SnSiO4 in Cmmm, neutral Sn-on-Si antisite, under +0.8% of biaxial strain in the (001) plane ({001} on the underlying tetragonal axes), 24-atom cell, from the pure elements by rSCAN (remark: doubtful: it includes the strain energy of another functional's geometry) -> E_f 2.72 eV